First-principles data

[HSE06 + Boltzmann transport with a constant mean free path] A15 Mo3Ga [Pm-3n], r2SCAN structure (remark: the same calculation in r2SCAN missed its lab check): normal Hall coefficient at 295 K (low field, negative for n-type conduction) = -2.23 ×10⁻¹⁰ m³/C
[PBEsol + Boltzmann transport with a constant relaxation time] ReAl12 [Im-3], r2SCAN structure (remark: the same calculation in r2SCAN missed its lab check on Hall coefficients for a constant mean free path): normal Hall coefficient at 295 K (low field, negative for n-type conduction) = 7.88 ×10⁻¹⁰ m³/C